PBEsol predicts that the (110) surface of MoAl [Fd-3m] (8.7 Å film) has a surface formation energy of 2.27 J/m².
SevenNet-0 (machine-learned potential) predicts that the trigonal Fe2Co3Pd3(11-20) surface [P3m1] (6.6-Å-thick slab) has a surface formation energy of 1.52 J/m².
PBEsol gives the (001) surface of Ba2AuSe [Cmcm] (11.8 Å film) a surface formation energy of 0.60 J/m².
TM predicts that the trigonal ordered InP0.5Sb0.5(10-10) surface [P-3m1] (6.9-Å-thick slab) (remark: doubtful: it includes the strain energy of another functional's geometry) has a surface formation energy of 0.61 J/m².